Calculated properties

| crystal | system | theory | remark | result |
|---|---|---|---|---|
| (101)-oriented α-cristobalite SiO2 with a single-silanol surface concentration of 4.9 × 10¹⁴ cm⁻² | O atom (in a molecule with no bond to the surface; bonded to H and C; accepting an H bond from O, donating an H bond to O) of intact adsorbed acetylacetone (enol), coverage 0.61 per nm² | PBEsol ΔSCF on r²SCAN+rVV10 geometries | its lab check passed, but had no case like this | O 1s BE (vs. E_vac of the adsorbate-free surface, one-point calibration to experiment) 539.23 eV; O 1s BE shift from the substrate signal 1.29 eV |
| amorphous HfO2 surface at a coverage of 6.7 OH per nm² | surface O atom (bonded to O and 2 Hf; 2.2 Å below the adsorbate-free surface's top heavy atom) beside reacted F2 (split into 2 × F (on Hf)), coverage 0.84 per nm² | HSE06 ΔSCF on r²SCAN+rVV10 geometries | its lab check passed, but had no case like this; one small patch, and a learned potential made the glass; other products may be lower; less sure, as electrons probably drifted into a level that the hole pulls down | O 1s BE (vs. E_vac of the adsorbate-free surface, one-point calibration to experiment) 537.47 eV; O 1s BE shift from the substrate signal 3.12 eV |
| amorphous Al2O3 surface at a coverage of 7.2 OH per nm² | surface O atom (bonded to H and 2 Al; donating an H bond to O; 2.6 Å below the adsorbate-free surface's top heavy atom) beside intact adsorbed HfBr4, coverage 0.90 per nm² | r²SCAN ΔSCF on r²SCAN+rVV10 geometries | its lab check passed, but had no case like this; one small patch, and a learned potential made the glass; the surface is metastable, as it has a lower form; a bond of the surface opens | O 1s BE (vs. E_vac of the adsorbate-free surface, one-point calibration to experiment) 537.81 eV; O 1s BE shift from the substrate signal 1.77 eV; initial-state part of BE(O 1s) − BE(substrate O 1s) 1.23 eV; screening component of the substrate-referenced oxygen 1s binding-energy shift 0.54 eV |
| 0.25 ML O(fcc)/Ir(111)-(2×2) | surface O atom (bonded to 3 Ir, and to Si of the adsorbate; 0.1 Å above the adsorbate-free surface's top heavy atom) beside intact adsorbed SiHCl3, coverage 0.98 per nm² | r²SCAN ΔSCF on r²SCAN+rVV10 geometries | its lab check passed, but had no case like this; partly dissociated, with a bond stretched by over 18%; at best metastable, as a reacted form is lower | O 1s BE (vs. EF, one-point calibration to experiment) 530.58 eV |
| half-monolayer (2×1) phase of O in triply coordinated sites on Mo(110) | O atom (bonded to C, and to 2 Mo of the surface) of intact adsorbed MeCHO, coverage 0.89 per nm² | r²SCAN ΔSCF on r²SCAN+rVV10 geometries | - | O 1s BE (vs. EF, one-point calibration to experiment) 531.12 eV |
| Si(100)-(2×1), with one F on each dimer atom | O atom (in OH; bonded to H, and to Si of the surface; accepting an H bond from O) of reacted H2O2 (split into 2 × OH (on Si)), coverage 0.85 per nm² | HSE06 ΔSCF on r²SCAN+rVV10 geometries | other products may be lower | O 1s BE (vs. E_vac of the adsorbate-free surface, one-point calibration to experiment) 539.27 eV |
| bare Cu2O(111) | - | PBEsol ΔSCF on r²SCAN+rVV10 geometries | its lab check passed, but had no case like this; another termination may be more stable; the surface is metastable, as it has a lower form | binding energy Eb of the 1s level of interior oxygen approximately 4 Å deep (with respect to the vacuum level, aligned to one measured peak) 536.01 eV |
| bare m-ZrO2(-111) surface | surface O atom (bonded to 3 Zr; 0.4 Å below the surface's top heavy atom; one of 6 alike) | HSE06 ΔSCF on r²SCAN+rVV10 geometries | its lab check passed, but had no case like this | O 1s core-electron binding energy (CEBE) relative to vacuum after calibration to a single measured line 534.89 eV; O 1s BE shift from the substrate signal -0.29 eV |
| amorphous InGaZnO4 surface at a coverage of 6.9 OH per nm² | O atom (in CO2; bonded to C, and to 2 Zn of the surface) of reacted CO2 (turned into CHO3 (with OH from the slab, on In and Zn)), coverage 0.86 per nm² | PBEsol ΔSCF on r²SCAN+rVV10 geometries | its lab check passed, but had no case like this; one small patch, and a learned potential made the glass; the surface is metastable, as it has a lower form; other products may be lower | O 1s BE (vs. E_vac of the adsorbate-free surface, one-point calibration to experiment) 537.04 eV; O 1s BE shift from the substrate signal 2.40 eV |